Simulation summary

1. TiNb2WCo2 (I4mm, no. 107), +3% biaxial strain in the (001) plane: optB86b-vdW DOS near E_F (about ±0.4 eV) 1.175 states/eV per atom
2. NpSn3 (P4/mmm): LDA DOS near E_F (about ±0.4 eV) 1.753 states/eV per atom, highest spin magnetic moment among all atomic sites 3.527 μB [observed: NpSn3 (AuCu3 type, Pm-3m): ordered moment = 0.3 μB (for Np, Mössbauer resonance)]
3. NbNiGe (Pnma), +2% biaxial strain in the (001) plane: r2SCAN DOS near E_F (about ±0.4 eV) 0.584 states/eV per atom, energy relative to the unstrained structure 11.23 meV atom⁻¹, average in-plane normal stress (+ tensile, − compressive) 6.304 GPa
4. Cu2CoS3 (Pmmn, no. 59): LDA DOS near E_F (about ±0.4 eV) 0.693 states/eV per atom
5. Ge6Si5C5 (Cm, no. 8), at 6 GPa: PBEsol DOS near E_F (about ±0.4 eV) 0.220 states/eV per atom
6. V4Ru8Ga3Si (Pmmm, no. 47): r2SCAN DOS near E_F (about ±0.4 eV) 0.509 states/eV per atom
7. La3YAu4Pb4 (C2/m, no. 12), on the lattice of La3YAu4Ge4: PBEsol DOS near E_F (about ±0.4 eV) 0.527 states/eV per atom
8. W5Se6Te4 (P-3m1, no. 164): r2SCAN DOS near E_F (about ±0.4 eV) 0.381 states/eV per atom